First-principles data

## ZrCoGa [Imma], neutral v(Zr)
r²SCAN results
change of the net moment by a vacancy: 0.44 μB

## CdZn4Se4S [Imm2], neutral v(Zn)
r²SCAN+rVV10 results
change of the net moment by a vacancy: 0.80 μB